First-principles data

Rb2YbPt6 [R-3m] by r2SCAN -> largest atomic moment 0.55 μB, magnetisation 0.09 T, size of the spin polarisation at Fermi level 77 %, lead of parallel spins over the best other order 141 meV per magnetic atom
Cs2AlH2(BH4) [Cmcm] by r2SCAN -> volume 20 Å³/atom
IrSrAs [#198] by r2SCAN -> density 8.42 g/cm³, energy above competing phases -36 meV/atom, cohesive energy 4.83 eV/atom, states at Fermi level 0.21 per eV per atom
Ce3ThO8 [Cmmm] by HSE06 -> computed least direct gap 3.43 eV
K2SbAs3Te2 [#1] by r2SCAN+rVV10 -> formation energy -0.5 eV/atom
AuAgCs2Cl6 [#20] by HSE06 -> computed band gap 2.9 eV
Sn4Ru4GdSb2 [#121] by r2SCAN -> volume 21 Å³/atom
RbCdF3 [P4/mbm] by r2SCAN+rVV10 -> formation energy -2.7 eV/atom